Simulation summary

MgZnRhO4 (Imma) was studied in r²SCAN+rVV10, where its average DOS within approximately ±0.4 eV of the Fermi level equals 0.336 states/eV per atom, its DOS spin polarization near E<sub>F</sub> equals -68.22 % and its largest atomic spin magnetic moment equals 0.556 μ_B.

Within r²SCAN+SOC, lithium replacing silver (LiAg) in Sr<sub>7</sub>Ag<sub>3</sub> (P6<sub>3</sub>mc) (8.33% Li) is found to have an average DOS within approximately ±0.4 eV of the Fermi level of 0.861 states/eV per atom.

Within HISS+SOC, the (110) surface of SnPtO4 (I41md) (4.6 Å film) is found to have an EA of 5.61 eV.

Within vdW-DF3-opt1, the CoNiAs(110) surface (F-43m) (5.7 Å film) (remark: doubtful: it includes the strain energy of another functional's geometry) is found to have a γ<sub>surf</sub> of 1.60 J m⁻².

Within DFT-r2SCAN, Zn<sub>2</sub>Sn<sub>2</sub>PSb<sub>3</sub> (C2) is found to have an a-axis length of 13.71 Å, a unit-cell edge length b of 6.164 Å and a unit cell dimension c of 6.143 Å.

the MgAgP(110) surface (F-43m) (6.4 Å film) was studied in HSE12s (remark: doubtful: it includes the strain energy of another functional's geometry), where its γ<sub>surf</sub> equals 0.75 J m⁻².

Ir2NiCu2Al5 (Amm2) was studied in DFT-PBEsol, where its bulk modulus equals 180 GPa.

Within rVV10, a two-dimensional structure of HfZrS<sub>4</sub> (C2/m) (1 layer) is found to have an EA of 5.34 eV.

Within PET-OMat-S (machine-learned potential), MoCoNi<sub>2</sub> (I4/mmm) is found to have a volume of 11.7 A^3/atom.

TiPtS<sub>3</sub>Se (Cm) was studied in r²SCAN+D3(BJ), where its a-axis length equals 12.63 Å, its unit-cell edge length b equals 3.495 Å and its unit cell dimension c equals 5.858 Å.

the SrPtZn(11-20) surface (P6<sub>3</sub>/mmc) (8.7 Å film) was studied in AM05, where its work function equals 2.41 eV.

A neutral arsenic monovacancy (VAs) (site 2 of 3) in Ga<sub>2</sub>Al<sub>4</sub>As<sub>3</sub>Sb<sub>3</sub> (Pm) (24-atom cell, from the pure elements) was studied in r²SCAN+D3(BJ)-ATM, where its E<sub>form</sub> equals 3.93 eV.